HSE06 run on zinc-blende GaP (space group F-43m), Rh on Ga's site, net spin 3 μB at charge -1 and 2 μB at charge -2 (remark: such values missed their lab check) finished: E(q = -1, Req of q = -2) − E(q = -1, Req of q = -1) = 0.20 eV, Huang–Rhys factor S for relaxation in charge state -1 from the geometry of charge state -2 = 11, effective phonon frequency ħΩ for charge state -1 in the -1/-2 configuration coordinate diagram = 16 meV, E(q = -2, Req of q = -1) − E(q = -2, Req of q = -2) = 0.19 eV, Huang–Rhys factor S for relaxation in charge state -2 from the geometry of charge state -1 = 11, effective phonon frequency ħΩ for charge state -2 in the -1/-2 configuration coordinate diagram = 16 meV
LAK with a full core hole on r2SCAN geometries run on low-density a-InGaZnO4 (ρ = 5.53 g/cm³), O atom (neighbours Ga at 1.83 Å (which has 4 O), Ga at 1.89 Å (4 O), In at 2.20 Å (6 O)), defect-free, quenched sample 5, 1 eV broadening, energy scale calibrated to ZnO's measured peak (remark: not checked against measurements; a learned potential made the glass) finished: peak photoabsorption cross section in the single-peaked O K-edge spectrum = 1.20 Mb
DD-PBE0 on HSE06 geometries run on wurtzite GaN, As_N–Fe_Ga, charge +1, spin 2, about C3v symmetry, nucleus: Ga with 4 N at 1.94 to 1.95 Å, 3.25 Å from the atom with the most spin, mean of 6 alike (remark: may be spin-contaminated) finished: nuclear quadrupole coupling constant (NQCC) of gallium-69 = -5.71 MHz, local spin population from Voronoi analysis = 0.011 electrons
LDA run on perovskite CaTiO3 with 4 K for Ca and 4 Nb for Ti in 8 formula units, one quasi-random cell, stress-free (remark: not checked against measurements; the perovskite cell's tilts and polarity may come from its cation order) finished: ΔE vs. 0.5 CaTiO3 (perovskite) + 0.5 KNbO3 (perovskite) = 177.6 meV per formula unit
HSE06 ΔSCF on r2SCAN+rVV10 geometries run on AlN(0001), with three F for every four top Al atoms, surface Al atom (bonded to F and 3 N; 1.7 Å below the adsorbate-free surface's top heavy atom; one of 2 alike) beside intact adsorbed ZrCl4, coverage 1.00 per nm² (remark: its lab check passed, but had no case like this; the slab has an unscreened polarization field; the slab's own field lowers the top's lines by roughly 0.55 eV against the substrate's; its calibration, in a metal, may not carry over; a bond of the surface opens) finished: Al 2p3/2 binding energy (referenced to the vacuum level of the adsorbate-free surface, calibrated to one measured line) = 79.75 eV
optB86b-vdW on r2SCAN geometries run on cubic HfN (space group Fm-3m), Fe_Hf (remark: not checked against measurements) finished: heat of solution of iron (references: bulk Fe and bulk Hf) = 3.26 eV
LC-ωPBE-D3(BJ)/SMD//B3LYP-D4 run on oxidative attack of Br2 on the Al–P bond of the Al(OH)2(H2O)–PH2 cluster model of AlP in water, 3 further explicit waters, etchant at 1 mol/L, multistep oxidation (remark: this method missed its lab check; rough, as its top isn't a saddle; the metal has fewer neighbors than in many solids, so may react far more easily than its film; the metal may hold too few waters; ωB97M-V's barriers on metals are below measured ones) finished: Gibbs energy of activation at 25 °C taken as the largest increase from the reactants or any preceding minimum = 1.7 kJ/mol, log10 of the reaction rate per bond in 1/s from the Eyring equation at 25 °C with 1 M etchant = 12.5
HSE06 run on tetragonal TiPbO3 (space group P4mm), vanadium substitutional on Ti (remark: this method missed its lab check on levels) finished: photoluminescence linewidth at 300 K for recombination of a conduction-band electron with the defect in charge state +1 = 0.68 eV
rev-vdW-DF2 run on clean Pt(111) single-crystal surface, ordered monolayer of the carboxylic acid C7HF5O2 (R-COOH → RCOO* + ½ H2, R = pentafluorophenyl), 3 molecules per nm², 1 per cell finished: mean number of surface anchoring bonds = 2 per molecule, mean bond length between adsorbate O and surface Pt = 2.10 Å
r²SCAN run on amorphous InZnO_x (In/Zn = 1/2), O atom (bonded to 2 In and 2 Zn; 2.83 Å from the defect) at interstitial H (charge -1; as a hydroxyl; nearest metals In at 2.5 Å, In at 2.6 Å, In at 2.8 Å, In at 2.9 Å and In at 3.3 Å) (remark: not checked against measurements; a learned potential made the glass; metals trap two of the electrons, and in HSE06 such forms are almost never as stable as charge +1; includes a lasting rearrangement of the glass; without the cell's charged background, about 0.2 eV higher per unit of positive charge; with the core hole its sign may differ) finished: initial-state O 1s core-level shift (CLS) from the mean O binding energy in the defect-free film = 0.34 eV, initial-state ΔBE(O 1s) vs. the same atom without the defect = 0.02 eV
optB88-vdW//rev-vdW-DF2 run on Al(CH3)2Cl on RuAl(100), Al-terminated, precovered with acac (2.5 nm⁻²), 1.61 nm² cell, acac: acetylacetonate (remark: the same calculation in rev-vdW-DF2 missed its lab check on clean surfaces) finished: adsorption energy (negative values indicate binding) = -2.05 eV
HSE06 ΔSCF on r2SCAN+rVV10 geometries run on clean Si(100)-p(2×2) with buckled dimers, N atom (in C12H29N3Ta; bonded to C and Ta, and to Si of the surface) of reacted Ta(NtBu)(NEt2)3 (split into C12H29N3Ta (on Si) and C4H10N (on Si)), coverage 0.42 per nm² (remark: its lab check passed, but had no case like this; other products may be lower) finished: N 1s binding energy (referenced to the vacuum level of the adsorbate-free surface, calibrated to one measured line) = 403.07 eV